DFT results

bare W(110), surface W atom (bonded to 10 W, and to O and Cl of the adsorbate; 0.1 Å above the adsorbate-free surface's top heavy atom) beside reacted MoOCl4 (split into Cl2Mo (on W), O (on W) and 2 × Cl (on W)), coverage 0.88 per nm² by r2SCAN ΔSCF on r2SCAN+rVV10 geometries (remark: its lab check passed, but had no case like this; other products may be lower) → core-level W 4f7/2 binding energy (from the Fermi level, calibrated to one measured line) 31.41 eV, core-level W 4f7/2 binding-energy shift (relative to the substrate's own line) 0.01 eV, initial-state part of the W 4f7/2 shift (relative to the substrate's own line) 0.20 eV, final-state (screening) part of the W 4f7/2 shift (relative to the substrate's own line) -0.19 eV